First-principles data

r²SCAN predicts that the (110) surface plane of Ca2Pd2Al (C2/c) (terminated by Ca over Pd) has an electron work function of 2.53 eV.
r²SCAN predicts that the (31-1) surface of Sr2MgReO6 (C2/m) (ending in O over O) has a Δz of surface O (positive away from the slab center) of -0.17 Å.